DFT results

With r²SCAN+rVV10, we obtain for a free-standing (100) film of 6 cation layers cut from non-polar orthorhombic (Pbcn) ZrO2 (indexed on a 5.0 × 5.6 × 5.2 Å cell, at +3% biaxial strain, bare) (remark: not checked against measurements) an energy of the bulk counterpart under the same strain above the strain-free bulk P21/c phase of 159.0 meV per cation.

Calculations on an unsupported 8-cation-layer (011) slab cleaved from ferroelectric o-HfO2 (Pca21) (polar axis c, at -3% biaxial strain, bare) with LDA on r²SCAN+rVV10 geometries (remark: not checked against measurements) yield an energy of the bulk counterpart under the same strain above the strain-free bulk P21/c phase of 87.9 meV per cation.

Calculations on an unsupported (110) nanosheet comprising 6 cationic layers of t-Hf0.5Zr0.5O2 (P42/nmc) (indexed on a 3.6 × 3.6 × 5.2 Å cell, Hf and Zr in alternate planes, at +3% biaxial strain, bare, held to its symmetry) with LDA on r²SCAN+rVV10 geometries (remark: not checked against measurements) yield an energy of the bulk counterpart under the same strain above the strain-free bulk P21/c phase of 212.5 meV per cation.